First-principles data

[PBEsol ΔSCF on HSE06 geometries] SiO2 on (001) silicon under 1.5% in-plane biaxial compression, O atom (bonded to 3 Si at 1.76 to 1.86 Å; 2.6 Å from the defect's centre; 1.6 Å into the Si from the interface) at interstitial H (charge +1; 0.5 Å into the amorphous SiO2 from the interface) in a stack (remark: atoms' shifts narrowly missed their lab check; one small model of the interface; includes a wider rearrangement of the stack; a final state kept from drawing electrons into an empty level; includes this model's interface dipole): core-level O 1s binding-energy shift (relative to the mean line inside the amorphous SiO2 without the defect) = 0.41 eV, initial-state part of the O 1s shift (relative to the mean line inside the amorphous SiO2 without the defect) = 2.26 eV, final-state (screening) part of the O 1s shift (relative to the mean line inside the amorphous SiO2 without the defect) = -1.85 eV
[LAK on r2SCAN geometries] InGaZnO4 (amorphous), O atom (neighbours Ga at 1.87 Å (which has 4 O), Zn at 1.88 Å (4 O), Zn at 1.92 Å (3 O); 2.94 Å from the defect) at an O vacancy (charge +1; the missing O was bonded to 3 In and 1 Zn; nearest metals In at 1.8 Å, Zn at 1.9 Å, In at 2.5 Å, In at 2.6 Å and Ga at 3.5 Å) (remark: not checked against measurements; a learned potential made the glass; this form is never the stable one in HSE06): isotropic ¹⁷O hyperfine coupling = -54.0 MHz, principal ¹⁷O hyperfine value (smallest in size) = -43.9 MHz, principal ¹⁷O hyperfine value (middle in size) = -44.2 MHz, principal ¹⁷O hyperfine value (largest in size) = -73.8 MHz
[PBEsol] Ru [P63/mmc], molybdenum impurity atom on the (0001) facet, unreconstructed vicinal (01-19) surface with alternating A and B steps, mean terrace width 10.5 Å, close-packed B step (triangular microfacet), Mo adatom at a terrace hcp site, one Mo per 8.1 Å of step length: height above the unrelaxed terrace = 1.66 Å, shortest Mo-Ru distance = 2.33 Å
[rev-vdW-DF2//r2SCAN+rVV10] α-cristobalite SiO2(101) at a single-silanol coverage of 4.9 groups/nm², etch step (*O)3Zr(OH) + HCl(g) → (*O)3ZrCl + H2O(g) (HCl replacing OH; Zr in place of the reacting Si atom), lateral cell size: 1.63 nm² (remark: not checked against measurements): reaction energy (from the separated reactants to the separated products) = -0.35 eV, reaction energy (from the separated reactants to the adsorbed products, before desorption) = -0.92 eV, desorption energy of the gaseous product = 0.57 eV
[HSE06+rVV10 on r2SCAN+rVV10 geometries] one Al atom on free-standing single-layer 1T-PtSe2 with one Pt atom removed (remark: not checked against measurements; a trap on the path costs more to leave; from below, a trap on the path costs more to leave; leaving the opening costs more): barrier to pass through the sheet from where it lands (from above) = 0.22 eV, barrier to pass through the sheet from where it lands (from below) = 2.21 eV
[r2SCAN on HSE06 geometries] c-Si, gold–hydrogen defect pair (Au_Si–H_i), charge 0, spin 1, about Cs symmetry, nucleus: Si with 4 Si at 2.36 Å, 5.97 Å from the atom with the most spin, mean of 2 alike (remark: the ground state is unsure; the isotropic part lacks core polarization): isotropic ²⁹Si hyperfine coupling a = -12.9 MHz, axial ²⁹Si hyperfine coupling b (A∥ = a + 2b) = -2.39 MHz
[r²SCAN] 4H-SiC, nitrogen–oxygen defect pair (N_i–O_i), 4H polytype, charge +1, Cs symmetry, local vibrational mode: the 2nd highest of 5 found about its light atoms: share of the mode's kinetic energy (on a C 1.45 Å from the defect's O) = 0.44, share of the mode's kinetic energy (on the defect's O) = 0.26, share of the mode's kinetic energy (on the defect's N) = 0.20, share of the mode's kinetic energy (on a C 1.44 Å from the defect's N) = 0.02, share of the mode's kinetic energy (on a Si 1.63 Å from the defect's N) = 0.02, angle of the motion from the c axis (for the defect's O) = 15 degrees
[HSE06 on r2SCAN geometries] amorphous Ga-Zn oxide (Ga:Zn = 5:1), O atom (bonded to 3 Ga; 3.46 Å from the defect) at an O vacancy holding one H (charge +1; as H on metal; the missing O was bonded to 3 Ga; nearest metals Ga at 1.8 Å, Ga at 2.2 Å, Ga at 2.4 Å, Ga at 3.3 Å and Ga at 3.5 Å) (remark: such values missed their lab check; a learned potential made the glass): quadrupole coupling C_Q of ¹⁷O = 5.53 MHz
[G0W0@r2SCAN + r2SCAN relaxation energies] o-HfO2 [Pca21], molybdenum dopant on a hafnium site (Mo_Hf) (remark: less sure for a partly filled d or f shell; a charge may not be stable; the host's gap may be too narrow; not converged with the cell's size; not checked against measurements): transition level above valence band (-3/-4) = 5.59 eV
[PBEsol] Mo [Im-3m], F atom adsorption on the (110) surface, (5 4 -1) vicinal slab, no reconstruction, steps ∥ [1-11], terraces 11.5 Å across, 1 F/8.1 Å of step, mid-terrace adsorption with 1-fold bonding to terrace Mo (remark: not checked against measurements; on a coarse k-mesh; may be a saddle): energy above its best site in the terrace's middle = 0.26 eV
[ωB97M-V//ωB97X-D3(BJ)] gas-phase electron-impact dissociative ionization CFBrI2 + e⁻ → I⁺ + CFBrI + 2e⁻: thermochemical threshold energy at 0 K = 12.12 eV
[LC-ωPBE-D3(BJ)/SMD//B3LYP-D4 with no outer waters] aqueous complexation reaction Au(H2O)2⁺ + C2H2N3⁻ = Au(C2H3N3)(OH)⁰ + H2O, ligand, in any protonation state: 1,2,4-triazole (remark: the same calculation in ωB97M-V/SMD missed its lab check; the method's mean absolute error on like measurements is 8.8 log units): log10 of the binding constant at 25 °C = 22.5
[r²SCAN] aluminum antimonide AlSb [F-43m], slip by 1/2[1-10] on the (111) plane, shuffle set, 3% compressive strain normal to the slip plane, including work against the constant normal stress (remark: not checked against measurements): unstable stacking fault energy (also relaxed sideways) = 888 mJ/m², fraction of the slip at the energy's maximum (also relaxed sideways) = 0.5
[CCSD(T)//ωB97X-D3(BJ)] the gas-phase silylation SiH2Cl2 + SiHCl3 → SiH2ClSiCl3 + HCl (remark: not checked against measurements): activation enthalpy at 298 K (from separated reactants, singlet path) = 269.1 kJ/mol
[r2SCAN+rVV10//rev-vdW-DF2] the reaction SiCl(CH3)3* → Si(CH3)3* + Cl* on Ir(111) (remark: not checked against measurements): reaction energy (each species adsorbed separately) = -0.87 eV
[harmonic transition-state theory on r2SCAN+rVV10//rev-vdW-DF2] decomposition of surface-bound CO2 to surface-bound CO and O on Rh(211) already carrying 15.0 O adatoms per nm², periodic surface cell of 1.07 square nanometres (remark: the same calculation in rev-vdW-DF2 missed its lab check on clean surfaces' barriers; the surface itself rearranges; the barrier may be too high, as the path starts above the reactants' lowest state; the layer rearranges into a higher form than its reference, and a lower one may exist; the search may have missed a lower arrangement of the layer; the slab's lower magnetic state isn't used): log10 of the forward rate constant in s⁻¹ (200 °C) = -13.6, log10 of the forward rate constant in s⁻¹ (300 °C) = -9.4, log10 of the forward rate constant in s⁻¹ (400 °C) = -6.5
[transition-state theory on HSE06-D3(BJ)//r2SCAN+rVV10] amorphous Si3N4 with surface densities of 4.3 NH2 and 4.3 NH per nm², reaction NH2* + CF3C2H4SH → C3H4F3S* + NH3, surface cell area 1.16 nm², p = 10 Pa (remark: r2SCAN+rVV10 missed its lab check on sticking probabilities; its edge-sharing tetrahedra may be unusually reactive; one patch of a glass that a learned potential made; the slab has a lower form): Arrhenius activation energy of the reaction from the adsorbed state (250 °C) = 0.99 eV, log10 of the rate constant of the reaction from the adsorbed state in s⁻¹ (250 °C) = 2.2, log10 of the reverse rate constant in s⁻¹ (250 °C) = 0.9, log10 of the reaction probability per collision (250 °C) = -8.1
[PBEsol + Boltzmann transport with a constant mean free path] LiIrSn4 intermetallic [I4/mcm], r²SCAN geometry (remark: not checked against measurements): transverse orbital magnetoresistance Δρ/ρ (averaged over three axes, with field times mean free path at 100 T nm) = 6.1 %, transverse orbital magnetoresistance Δρ/ρ (averaged over three axes, with field times mean free path at 1000 T nm) = 180 %, longitudinal orbital magnetoresistance Δρ/ρ (averaged over three axes, with field times mean free path at 100 T nm) = 2.9 %, longitudinal orbital magnetoresistance Δρ/ρ (averaged over three axes, with field times mean free path at 1000 T nm) = 36 %
[ωB97M-V with measured sublimation enthalpies and rev-vdW-DF2's formation energy of the solid] Ni(PF3)4(g) + 1/2 Si2H6(g) → NiSi(s) + 4 PF3(g) + 3/2 H2(g) (remark: this method missed its lab check): reaction enthalpy at 298 K = -0.25 eV
[detailed balance with unit sticking on optB88-vdW//rev-vdW-DF2] adsorbed RuH2(PF3)4 on the Ru/Si-terminated (110) surface of CsCl-type RuSi (remark: the same calculation in rev-vdW-DF2 missed its lab check on binding energies): log10 of the desorption rate constant in s⁻¹ (200 °C) = 8.9, log10 of the desorption rate constant in s⁻¹ (300 °C) = 10.6, log10 of the desorption rate constant in s⁻¹ (400 °C) = 11.8
[DD-RSH-CAM] α-Al2O3, chromium dopant on an aluminum site (Cr_Al) (remark: this method missed its lab check): lowest stable charge = -2 e
[PBEsol on r2SCAN+rVV10 geometries] W in place of Hf at the 180° domain wall on (010) in polar orthorhombic (Pca21) Hf0.5Zr0.5O2, with the tetragonal pattern reversed and the polar layers in register, which is locally Pbca, cations ordered in planes that alternate along c, charge +2, defect at (0, 0, 0) of the non-polar parent's cell, one defect per 53 Å² of wall (remark: not checked against measurements; uncorrected for its images' field, which can attract the wall): binding energy to the wall (positive if they attract) = -0.010 eV, size of its energy difference between the two domains = 0.000 eV
[r2SCAN+rVV10] Mo3 cluster on Cu(100), most stable structure located, not reacted with the substrate (remark: this method missed its lab check): binding energy per atom against isolated adatoms (positive if bound) = 1.24 eV, energy to detach one atom as an isolated adatom = 1.56 eV, energy per atom relative to the bulk metal = 2.08 eV, binding energy per atom against free atoms (positive if bound) = 3.91 eV
[r²SCAN] RuAl [Pm-3m], Cl on Al's site: relaxation volume (216-site supercell) = 2.2 Å³, distance from the defect atom to the nearest Ru atom = 2.35 Å, displacement of the Cl defect atom from the center of its site = 0.32 Å, Bader charge of the Cl defect atom = -0.53 e
[r2SCAN-D4//ωB97X-D3(BJ)] gas-phase dissociation SiI(OMe)3 → SiI(OMe)2 + OCH3 (remark: not checked against measurements): bond dissociation energy at 0 K = 4.74 eV
[r²SCAN] amorphous 2:1:2 indium-gallium-zinc oxide, Zn atom (with a share of the trapped electrons; neighbours O at 1.96, 1.99 and 2.08 Å; nearest metal Zn at 2.46 Å; 2.44 Å from the defect) at interstitial H (charge -1; as a hydroxyl; nearest metals Ga at 2.4 Å, Zn at 2.4 Å, Zn at 2.6 Å, Zn at 2.7 Å and Zn at 2.9 Å) (remark: not checked against measurements; a learned potential made the glass; metals trap two of the electrons, and in HSE06 such forms are almost never as stable as charge +1; includes a lasting rearrangement of the glass; without the cell's charged background, about 0.2 eV higher per unit of positive charge; with the core hole its sign may differ): initial-state Zn 1s binding-energy shift (relative to its element's mean in the defect-free film) = 0.90 eV, initial-state Zn 1s binding-energy shift (relative to the same atom without the defect) = 0.39 eV
[r²SCAN] amorphous 1:1:2 indium-gallium-zinc oxide, O atom (bonded to 2 In and 2 Zn; 2.39 Å from the defect) at an O vacancy holding one H (charge -1; as H on metal; the missing O was bonded to 1 In and 2 Zn; nearest metals Zn at 1.6 Å, Zn at 1.9 Å, In at 2.0 Å, Zn at 3.0 Å and Zn at 3.1 Å) (remark: not checked against measurements; a learned potential made the glass; it may ionize in a larger cell; metals trap two of the electrons, and in HSE06 such forms are almost never as stable as charge +1; without the cell's charged background, about 0.2 eV higher per unit of positive charge; with the core hole its sign may differ): initial-state O 1s binding-energy shift (relative to its element's mean in the defect-free film) = -0.14 eV, initial-state O 1s binding-energy shift (relative to the same atom without the defect) = -0.15 eV
[r²SCAN] β-Ga2O3 [C2/m], interstitial C, charge +2, C1 symmetry, local vibrational mode: the 3rd highest of 3 (remark: its lab check passed, but had no case like this; may lie within the host's longitudinal optical band): harmonic wavenumber = 826 cm-1, harmonic wavenumber (¹³C in place of ¹²C at the defect's C) = 821 cm-1
[r2SCAN-D4//ωB97X-D3(BJ)] gas-phase dissociative ionization e⁻ + Ru(CO)3(thf) → Ru(CO)2(thf)⁺ + CO + 2 e⁻, thf: tetrahydrofuran (remark: not checked against measurements): thermochemical threshold energy at 0 K = 8.37 eV
[rev-vdW-DF2] Hacac adsorbed on Al/Ir-terminated IrAl(110), Hacac: acetylacetone (enol) (remark: this method missed its lab check): adsorption energy (negative if bound) = -1.51 eV, formation energy (against CH4(g), H2O(g) and H2(g)) = 3.78 eV
[PBE0-D3(BJ)] gas-phase reaction HfCl3(OMe) → HfCl2(OMe) + Cl: Hf-Cl distance to the leaving ligand in the reactant = 2.326 Å, total Wiberg-Mayer bond order to the leaving ligand = 1.00, relaxed force constant of the bond that breaks = 244 N/m, Bader charge on the leaving ligand in the reactant = -0.64 e, electronic dissociation energy to unrelaxed fragments = 536 kJ/mol